DFT results

Nb3VSi2Sn2 in P-6m2 | PET-OMat-S (machine-learned potential) | elastic constant C44: 125.8 GPa | Poisson's ratio (Hill average): 0.270 | longitudinal speed of sound in a polycrystal: 5.679 km/s | transverse speed of sound in a polycrystal: 3.188 km/s | elastic Debye temperature: 397.0 K